Computed values

formula, space group, case, functional, volume [Å³ per atom]
Si₅C₂Ge₃, No. 119, (001)-plane biaxial strain: +1%, DFT-PBEsol, 16.3
YSc₃Ni₄Sb₄, No. 215, pressure: 12 GPa, MACE-MPA-0 (machine-learned potential), 18.0